| Formula | Case | Theory | Magnetic moment within the fragment of 1 Ru and 1 Cl's atomic spheres (at 15.41 fs) [μB] | Magnetic moment within the fragment of 1 Ru and 1 Cl's atomic spheres (at 31.72 fs) [μB] | Magnetic moment within the fragment of 1 Ru and 1 Cl's atomic spheres (at 49.36 fs) [μB] | Magnetic moment within the fragment of 1 Ru and 1 Cl's atomic spheres (at 69.58 fs) [μB] | Magnetic moment within the fragment of 1 Ru and 1 Cl's atomic spheres (at 91.24 fs) [μB] | Magnetic moment within the fragment of 1 Ru and 1 Cl's atomic spheres (at 118.25 fs) [μB] |
|---|---|---|---|---|---|---|---|---|
| Cl/Ru(0001) at a coverage of 5.3 atoms/nm² | recoil ejection of RuCl from the surface, kick along the outward normal to the group fragment of 1 Ru and 1 Cl as a whole with ligands that it shared with its neighbours, which has 9 Ru-Ru and 2 Cl-Ru bonds to the surface and whose Ru lies 1.96 Å below the highest atom, 0.76 nm² cell at 0 K, one trajectory after a recoil of 9.321 eV | r2SCAN molecular dynamics | 0.00 | 2.17 | 2.67 | 2.92 | 3.16 | 3.26 |